Computed values

Calculations on an extra Zn atom in borophosphosilicate glass with 3 B and 2 P per 14 Si (total charge 0, sample mean over the set of cells) with DD-PBE0 on r2SCAN geometries (remark: not checked against measurements; the glass is a bond-switching model) yield a barrier to diffuse 10 Å from its lowest-energy site of 2.37 eV.

Calculations on an W atom dissolved interstitially in amorphous Si2N2O (total charge 0, sample mean over the set of cells) with r2SCAN+rVV10 on r2SCAN geometries (remark: not checked against measurements; a learned potential made the glass; a lower path may be missing; the guest binds to a flaw of the glass in some cells) yield a barrier to diffuse 10 Å from its lowest-energy site of 4.05 eV.

With HSE06 on r2SCAN geometries, we obtain for an Ni atom dissolved interstitially in amorphous Y2Si2O7 (total charge +1, sample mean over the set of cells) (remark: not checked against measurements; a learned potential made the glass) a barrier to diffuse 10 Å from its lowest-energy site of 1.42 eV.

Calculations on an Ir atom dissolved interstitially in amorphous GeO2 (total charge +1, sample mean over the set of cells) with r2SCAN+rVV10 on r2SCAN geometries (remark: not checked against measurements; a learned potential made the glass; a lower path may be missing; a saddle is unconfirmed) yield a barrier to diffuse 10 Å from its lowest-energy site of 2.52 eV.

With PBEsol on r2SCAN geometries, we obtain for an extra Ni atom in amorphous Nb2O5 (charge 0, mean over cells) (remark: not checked against measurements; a learned potential made the glass; charge or spin leaves the guest in some cells; an electronic state is unsure) a barrier to diffuse 10 Å from its lowest-energy site of 0.78 eV.

Calculations on an Mo atom dissolved interstitially in amorphous Sc2O3 (total charge 0, sample mean over the set of cells) with PBEsol on r2SCAN geometries (remark: not checked against measurements; a learned potential made the glass; a lower path may be missing) yield a barrier to diffuse 10 Å from its lowest-energy site of 2.27 eV.

With HSE06 on r2SCAN geometries, we obtain for an extra Au atom in amorphous InGaZnO4 (charge +1, mean over cells) (remark: not checked against measurements; a learned potential made the glass) a barrier to diffuse 10 Å from its lowest-energy site of 2.47 eV.

Calculations on an Co atom dissolved interstitially in amorphous ZrO2 (total charge +2, sample mean over the set of cells) with r²SCAN (remark: not checked against measurements; a learned potential made the glass; a lower path may be missing) yield a barrier to diffuse 10 Å from its lowest-energy site of 2.91 eV.

Calculations on an In atom dissolved interstitially in amorphous In2O3 (total charge +3, sample mean over the set of cells) with DD-PBE0 on r2SCAN geometries (remark: not checked against measurements; a learned potential made the glass; may be too low, as a lower state was found) yield a barrier to diffuse 10 Å from its lowest-energy site of 2.09 eV.

With PBEsol on r2SCAN geometries, we obtain for an V atom dissolved interstitially in amorphous Si3N4 (total charge 0, sample mean over the set of cells) (remark: not checked against measurements; a learned potential made the glass; the guest binds to a flaw of the glass in some cells; a lower path may be missing) a barrier to diffuse 10 Å from its lowest-energy site of 3.31 eV.

Calculations on a-SiOₓ with x = 1.5 and one extra Y atom (total charge +1, sample mean over the set of cells) with DD-PBE0 on r2SCAN geometries (remark: not checked against measurements; the glass is a bond-switching model; a lower path may be missing; the glass settles at the lowest site, which raises the barrier) yield a barrier to diffuse 10 Å from its lowest-energy site of 2.66 eV.

With HSE06 on r2SCAN geometries, we obtain for an Mo atom dissolved interstitially in amorphous TiO2 (total charge +6, sample mean over the set of cells) (remark: not checked against measurements; a learned potential made the glass; a saddle is unconfirmed; a lower path may be missing) a barrier to diffuse 10 Å from its lowest-energy site of 4.33 eV.

With PBEsol on r2SCAN geometries, we obtain for an Ir atom dissolved interstitially in amorphous Al2SiO5 (total charge 0, sample mean over the set of cells) (remark: not checked against measurements; a learned potential made the glass) a barrier to diffuse 10 Å from its lowest-energy site of 2.10 eV.

With r²SCAN, we obtain for an Ni atom dissolved interstitially in amorphous Ta2O5 (total charge +2, sample mean over the set of cells) (remark: not checked against measurements; a learned potential made the glass) a barrier to diffuse 10 Å from its lowest-energy site of 1.51 eV.

With DD-PBE0 on r2SCAN geometries, we obtain for an extra Ga atom in amorphous Ga2O3 (charge +3, mean over cells) (remark: not checked against measurements; a learned potential made the glass; a lower path may be missing) a barrier to diffuse 10 Å from its lowest-energy site of 3.24 eV.

With HSE06 on r2SCAN geometries, we obtain for an additional Pb atom in organosilicate glass (SiCOH) with a 25% fraction of CH2 bridging groups (total charge 0, sample mean over the set of cells) (remark: not checked against measurements; the glass is a bond-switching model; a lower path may be missing) a barrier to diffuse 10 Å from its lowest-energy site of 1.99 eV.